DFT results

We ran PET-MAD-S 1.6 (machine-learned potential) on Al4NPSb2 [R3m] and found that its lowest q = 0 optical phonon frequency ν_opt (minus sign if imaginary) is 24.18 1/cm.

When CoIr2W [I4/mmm, #139] is calculated with DFT-r2SCAN, the density is 18.76 g/cm^3, the mean nearest-neighbour distance is 2.685 Å, the cell parameter a is 3.854 Å, the lattice parameter c is 7.477 Å and the shortest interatomic distance involving W is 2.685 Å.

We ran DFT-PBEsol on Al2Cr3NbC2 [P3m1, #156] and found that its E_f is -0.27 eV per atom.

When Mn2Cl2BrI [R3m] is calculated with DFT-HSE06, the highest spin moment of any atom is 4.582 μB.

When ErKS2 [P63/mmc, #194] is calculated with DFT-PBEsol, the highest spin moment of any atom is 2.786 μB.

We ran HSEsol on Ni3Ru3GeSi5 [P4mm, #99] and found that its calculated bandgap is 0.00 eV.

When C6H8N2S2 [P21/c, #14] (pressure: 4.5 GPa) is calculated with HISS+SOC, the calculated smallest direct gap is 2.329 eV.

In the lab, unstrained TiO1.25 (I4/m) shows a = 6.594 Å (ordered tetragonal superstructure, long annealed at 700 and 400 C). When Ti4O5 [I4/m] (-2% biaxial strain in the (001) plane) is calculated with DFT-r2SCAN, the cell parameter a is 6.464 Å, the lattice parameter c is 4.179 Å, the density is 5.163 g/cm^3, the mean nearest-neighbour distance is 2.002 Å, the minimum first-shell distance around Ti is 1.972 Å and the distance from Ti to its farthest first-shell neighbor is 2.110 Å.